crystal, space group, case, method, remark, result
wurtzite GaN, P63mc, "Li on Ga's site next to Mn on Ga's site, charge +1, spin 1/2, about Cs symmetry, nucleus: N with 3 Ga at 1.94 Å, 5.13 Å from the atom with the most spin", PBEsol on HSE06 geometries, the ground state is unsure; may not be the lowest state of this charge; may be spin-contaminated, ¹⁴N isotropic hyperfine coupling constant -16.5 MHz; ¹⁴N anisotropic hyperfine constant b (A∥ = a + 2b) -24.4 MHz; CQ(¹⁴N) 2.21 MHz; net unpaired spin inside the atomic Voronoi polyhedron -0.534 electrons
the gas-phase protolysis Ni(CH2CHCH2)Cp + HN(CH3)2 → Ni(N(CH3)2)Cp + CH3CHCH2, -, -, r2SCAN-D4//ωB97X-D3(BJ), the same calculation in ωB97M-V missed its lab check on transition metals' reaction enthalpies, enthalpy of reaction at 298 K 64.1 kJ mol⁻¹
"an extra Sn atom in hydrogenated amorphous silicon, with 10% H", -, "charge 0, mean over cells", PBEsol on r2SCAN geometries, "not checked against measurements; a learned potential made the glass; a saddle is unconfirmed; a lower path may be missing; the glass settles at the lowest site, which raises the barrier", barrier for 10 Å migration out of its deepest site 2.28 eV
Sn, I41/amd, "white-tin-type structure, in shear on (010) along [100], other stresses relaxed", RPBE, the structure may change to another form before the highest stress, shear component of the Cauchy stress at an imposed shear strain of 12.2% 1.54 GPa; shear component of the Cauchy stress at an imposed shear strain of 13.1% 1.57 GPa; shear component of the Cauchy stress at an imposed shear strain of 14% 1.56 GPa; shear component of the Cauchy stress at an imposed shear strain of 15.8% 1.54 GPa; shear component of the Cauchy stress at an imposed shear strain of 17.5% 1.44 GPa
gaseous ScEt2(OH)⁻, -, "doublet, rearranged, anion of: diethyl(hydroxo)scandium", ωB97X-D3(BJ), -, ZPVE 3.715 eV
tungstenite (WS2), "P6_3/mmc, #194", "S-site C, total magnetic moment 1 μB for q = -1 and 0 μB for q = -2", DD-r2SCAN, an unsure charge correction; such values missed their lab check, "ΔE_rel at q = -1, initial geometry q = -2 0.11 eV; Huang–Rhys factor for lattice relaxation after the charge-state change -2 → -1, evaluated in charge state -1 5.1; effective mode energy in charge state -1, one-dimensional -1/-2 configuration coordinate 21 meV; ΔE_rel at q = -2, initial geometry q = -1 0.12 eV; Huang–Rhys factor for lattice relaxation after the charge-state change -1 → -2, evaluated in charge state -2 5.4; effective mode energy in charge state -2, one-dimensional -1/-2 configuration coordinate 23 meV"
cubic SrTiO3, Pm-3m, "Co on Ti's site, in the growth that favours it most, with chemical potentials relative to the elements of -1.92 eV for Co and -8.87 eV for Ti", r2SCAN with HSE06 band edges, not checked against measurements, formation energy at the VBM for charge state +3 -1.32 eV
Al(Me-amd)(CH3)2/Rh(111), -, "Me-amd: N,N'-dimethylacetamidinate", detailed balance with unit sticking on r2SCAN+rVV10//rev-vdW-DF2, "the same calculation in rev-vdW-DF2 missed its lab check on binding energies; some starts fell apart, so it may be short-lived; the slab's lower magnetic state isn't used", log10 k_des (s⁻¹) at 400 °C -1.1
bare Mo(110) surface, -, "band of the rock of CH3 bonded to C (mixed with the C-C stretch of CH3 bonded to C; the 3rd highest in wavenumber of 8 such; 2 modes per cell) at the reacting site after the step SiH3(NiPr2) → SiH3* + NiPr2*, 1.1 nm² per periodic cell", rev-vdW-DF2, not checked against measurements; the product may have lower forms, "integrated IR absorption intensity per cell, polarised along the surface normal 0.1 km/mol"
the gas-phase ligand exchange Ni(EtCp)2 + AlCl3 → Ni(EtCp)Cl + Al(EtCp)Cl2, -, -, transition-state theory with Eckart tunneling on r2SCAN-D4//ωB97X-D3(BJ), "not checked against measurements; overstated, as the saddle lies below the reactants", decadic logarithm of the reaction rate constant in cm³ per molecule per second at 100 °C in the high-pressure limit -16.4; decadic logarithm of the reaction rate constant in cm³ per molecule per second at 200 °C in the high-pressure limit -14.7; decadic logarithm of the reaction rate constant in cm³ per molecule per second at 300 °C in the high-pressure limit -13.7; decadic logarithm of the reaction rate constant in cm³ per molecule per second at 400 °C in the high-pressure limit -13.5
amorphous In-Ga-Zn oxide (In:Ga:Zn = 1:1:4), -, "O atom (bonded to 4 Zn; 2.58 Å from the defect) at an O vacancy with one H 3.4 Å away (charge -1; as H on metal; the missing O was bonded to 1 Ga and 2 Zn; the metals nearest to the vacant site are Zn at 1.6 Å, Zn at 1.7 Å, Zn at 2.1 Å, Zn at 2.2 Å and Zn at 3.3 Å)", r2SCAN, "such values missed their lab check; a learned potential made the glass; it may ionize in a larger cell; metals trap two of the electrons, and in HSE06 such forms are almost never as stable as charge +1; includes a lasting rearrangement of the glass", ¹⁷O quadrupole coupling constant (C_Q) -2.56 MHz; quadrupolar asymmetry parameter ηQ 0.52
amorphous indium gallium oxide with an atomic In:Ga ratio of 1:1, -, "In atom (bonded to 5 O at 2.09 to 2.18 Å), undefected host, quenched structure no. 6", HSE06 on r2SCAN geometries, "such values missed their lab check, which had only other elements; a learned potential made the glass", ¹¹⁵In nuclear quadrupole coupling constant (C_Q) -126 MHz